First-principles data

Crystal  Space group  Method  Result
Na4Au2BiAs  Amm2  r²SCAN shifted to the HSE06 gap  refractive index at 589 nm for light polarized along a 3.09; RI at 589 nm (along b) 3.36; nc(589 nm) 5.25
YAuO2  R-3m  r²SCAN shifted to the HSE06 gap  refractive index perpendicular to the c axis at 589 nm 2.41; nc(589 nm) 2.22
InSbS3  Pnma  r²SCAN+rVV10 shifted to the HSE06 gap  refractive index at 589 nm for light polarized along a 3.15; RI at 589 nm (along b) 3.30; nc(589 nm) 3.40
Cu2MgSe2  P2_1  r²SCAN shifted to the HSE06 gap  refractive index at 589 nm for light polarized at 33° to a 2.58; RI at 589 nm (along b) 2.72; refractive index at 589 nm at 37° to the c axis 2.90
Ca2BiTaO6  P2_1/m  r²SCAN shifted to the HSE06 gap  RI at 589 nm (along b) 2.23; refractive index at 589 nm for light polarized at 27° to a 2.33; refractive index at 589 nm at 28° to the c axis 2.37
KHg2InS4  I222  r²SCAN+rVV10 shifted to the HSE06 gap  refractive index at 589 nm for light polarized along a 2.68; RI at 589 nm (along b) 2.53; nc(589 nm) 2.20
K2Ni2Mo3O12  P2_1/c  r²SCAN+U shifted to the HSE06 gap  refractive index at 589 nm for light polarized at 31° to a 1.96; RI at 589 nm (along b) 1.96; refractive index at 589 nm at 49° to the c axis 1.99
Li(NH3)At  P2_1  r²SCAN+rVV10 shifted to the HSE06 gap  RI at 589 nm (along b) 1.81; index of refraction at 589 nm for light polarized perpendicular to the ab-plane 1.84; refractive index at 589 nm for light polarized along a 1.87
RbAgRuCl6  C2  r²SCAN+rVV10 shifted to the HSE06 gap  refractive index at 589 nm at 15° to the c axis 1.83; refractive index at 589 nm for light polarized at 32° to a 2.01; RI at 589 nm (along b) 2.03
AgInW2O8  C2/c  r²SCAN shifted to the HSE06 gap  RI at 589 nm (along b) 2.23; refractive index at 589 nm at 5° to the c axis 2.31; refractive index at 589 nm for light polarized almost perpendicular to the bc plane 2.41
Li5CrO4  P2/m  r²SCAN+U shifted to the HSE06 gap  refractive index at 589 nm at 42° to the c axis 1.80; RI at 589 nm (along b) 1.85; refractive index at 589 nm for light polarized at 43° to a 1.86
RbPb2P5O15  Pc  r²SCAN shifted to the HSE06 gap  refractive index at 589 nm for light polarized along a 1.72; RI at 589 nm (along b) 1.73; index of refraction at 589 nm for light polarized perpendicular to the ab-plane 1.73
Mg5ZnCl12  C2/m  r²SCAN+rVV10 shifted to the HSE06 gap  index of refraction at 589 nm for light polarized perpendicular to the ab-plane 1.73; RI at 589 nm (along b) 1.76; refractive index at 589 nm for light polarized along a 1.76
BaDy2NiO5  Immm  r²SCAN+U shifted to the HSE06 gap  refractive index at 589 nm for light polarized along a 2.06; RI at 589 nm (along b) 2.05; nc(589 nm) 2.08
Sr2UNpO6  P21/c  r²SCAN+U shifted to the HSE06 gap  refractive index at 589 nm at 24° to the c axis 2.15; RI at 589 nm (along b) 2.16; refractive index at 589 nm for light polarized at 11° to a 2.18
GdTm(PO4)2  I-4m2  r²SCAN shifted to the HSE06 gap  refractive index perpendicular to the c axis at 589 nm 1.68; nc(589 nm) 1.75